DFT results

Q: What does DFT (r2SCAN) give for Pd₅Cd [C2/m, monoclinic]?
A: The bulk modulus is 163 GPa.